orthorhombic SrCo₂Al₉ (space group No. 36); r2SCAN; plasma energy ħω_p (r2SCAN) 2.23 eV; ρ(300 K) for 8 nm × 8 nm wire from r2SCAN 123.8 uOhm cm; ρ_ph(77 K) from Ziman's formula with r2SCAN 13.06 uOhm cm; r2SCAN Drude scattering time τ at 300 K 9.5 fs; r2SCAN phonon-limited TCR at 300 K 0.381 % per K; ratio of the largest to the smallest principal resistivity calculated with r2SCAN 1.28
hexagonal LiCuSb (space group No. 186); r2SCAN; plasma energy ħω_p (r2SCAN) 5.91 eV; ρ(300 K) for 8 nm × 8 nm wire from r2SCAN 25.2 uOhm cm; ρ_ph(77 K) from Ziman's formula with r2SCAN 3.95 uOhm cm; r2SCAN Drude scattering time τ at 300 K 6.7 fs; r2SCAN phonon-limited TCR at 300 K 0.353 % per K; ratio of the largest to the smallest principal resistivity calculated with r2SCAN 1.26
Sc5SiTe5 (space group C2/m); the bands' velocities (r²SCAN, with PBEsol's spin-orbit correction); plasma energy ħω_p (r2SCAN) 2.51 eV
orthorhombic Tb₂ReC₂ (space group No. 62); r2SCAN; plasma energy ħω_p (r2SCAN) 2.51 eV; ρ(300 K) for 8 nm × 8 nm wire from r2SCAN 64.6 uOhm cm; ρ_ph(77 K) from Ziman's formula with r2SCAN 8.47 uOhm cm; r2SCAN Drude scattering time τ at 300 K 14.2 fs; temperature coefficient of the phonon-limited resistivity at 300 K 0.396 % per K; ratio of the largest to the smallest principal resistivity calculated with r2SCAN 1.93
AcCd2Al2 (space group I4/mmm), spin-orbit: if heavy; the bands' velocities (r²SCAN, with PBEsol's spin-orbit correction); plasma energy ħω_p (r2SCAN) 4.50 eV
monoclinic Sc₅SbTe₅ (space group No. 12); the bands' velocities (r²SCAN, with PBEsol's spin-orbit correction); plasma energy ħω_p (r2SCAN) 3.04 eV
HfZrAsTe (space group R3m), spin-orbit: if heavy; the bands' velocities (r²SCAN, with PBEsol's spin-orbit correction); plasma energy ħω_p (r2SCAN) 4.33 eV
Lu3BiSb2 (space group P-3m1), spin-orbit: if heavy; the bands' velocities (r²SCAN, with PBEsol's spin-orbit correction); plasma energy ħω_p (r2SCAN) 2.28 eV
tetragonal WSi2 (space group I4/mmm), spin-orbit: if heavy; the bands' velocities (r²SCAN, with PBEsol's spin-orbit correction); plasma energy ħω_p (r2SCAN) 2.65 eV; vs lab value: plasma energy = 1.7 eV (in the basal plane, optical)
tetragonal MgNi₄As₂ (space group No. 136); r2SCAN; plasma energy ħω_p (r2SCAN) 3.61 eV; ρ(300 K) for 8 nm × 8 nm wire from r2SCAN 32.7 uOhm cm; ρ_ph(77 K) from Ziman's formula with r2SCAN 4.94 uOhm cm; r2SCAN Drude scattering time τ at 300 K 12.2 fs; temperature coefficient of the phonon-limited resistivity at 300 K 0.361 % per K; ratio of the largest to the smallest principal resistivity calculated with r2SCAN 1.67
orthorhombic ZnTi₆N₄ (space group No. 63); r2SCAN; plasma energy ħω_p (r2SCAN) 2.69 eV; ρ(300 K) for 8 nm × 8 nm wire from r2SCAN 57.3 uOhm cm; ρ_ph(77 K) from Ziman's formula with r2SCAN 4.19 uOhm cm; Drude transport lifetime τ_tr at T = 300 K 12.0 fs; r2SCAN phonon-limited TCR at 300 K 0.442 % per K; ratio of the largest to the smallest principal resistivity calculated with r2SCAN 2.35
tetragonal KNaTaWO₆ (space group No. 100); r2SCAN; plasma energy ħω_p (r2SCAN) 3.86 eV; ρ(300 K) for 8 nm × 8 nm wire from r2SCAN 37.0 uOhm cm; ρ_ph(77 K) from Ziman's formula with r2SCAN 1.52 uOhm cm; r2SCAN Drude scattering time τ at 300 K 16.9 fs; r2SCAN phonon-limited TCR at 300 K 0.475 % per K; ratio of the largest to the smallest principal resistivity calculated with r2SCAN 1.19
orthorhombic Hf₂TaBe₂Ge₂ (space group No. 71), spin-orbit: if heavy; the bands' velocities (r²SCAN, with PBEsol's spin-orbit correction); plasma energy ħω_p (r2SCAN) 3.59 eV
tetragonal TaReSi₄ (space group No. 123), spin-orbit: if heavy; the bands' velocities (r²SCAN, with PBEsol's spin-orbit correction); plasma energy ħω_p (r2SCAN) 3.78 eV
tetragonal PdAgAu₂ (space group No. 123), spin-orbit: if heavy; the bands' velocities (r²SCAN, with PBEsol's spin-orbit correction); plasma energy ħω_p (r2SCAN) 6.81 eV
Hf2CdC (space group P63/mmc), spin-orbit: if heavy; the bands' velocities (r²SCAN, with PBEsol's spin-orbit correction); plasma energy ħω_p (r2SCAN) 4.39 eV
Sc4Sb3Se (space group Cmmm); the bands' velocities (r²SCAN, with PBEsol's spin-orbit correction); plasma energy ħω_p (r2SCAN) 3.46 eV
TbNi4P2 (space group P42/mnm); r2SCAN; plasma energy ħω_p (r2SCAN) 2.65 eV; ρ(300 K) for 8 nm × 8 nm wire from r2SCAN 52.8 uOhm cm; phonon-limited electrical resistivity at 77 K from the Ziman formula 6.38 uOhm cm; r2SCAN Drude scattering time τ at 300 K 13.3 fs; r2SCAN phonon-limited TCR at 300 K 0.383 % per K; ratio of the largest to the smallest principal resistivity calculated with r2SCAN 1.59
Pd8Pt2Ga (space group C2/m); r2SCAN; plasma energy ħω_p (r2SCAN) 4.05 eV; ρ(300 K) for 8 nm × 8 nm wire from r2SCAN 36.7 uOhm cm; phonon-limited electrical resistivity at 77 K from the Ziman formula 4.24 uOhm cm; r2SCAN Drude scattering time τ at 300 K 12.8 fs; r2SCAN phonon-limited TCR at 300 K 0.352 % per K; ratio of the largest to the smallest principal resistivity calculated with r2SCAN 1.35
rutile-type IrO₂; the bands' velocities (r²SCAN, with PBEsol's spin-orbit correction); plasma energy ħω_p (r2SCAN) 3.32 eV
tetragonal Be₄AsTe₃ (space group No. 121), spin-orbit: if heavy; the bands' velocities (r²SCAN, with PBEsol's spin-orbit correction); plasma energy ħω_p (r2SCAN) 3.35 eV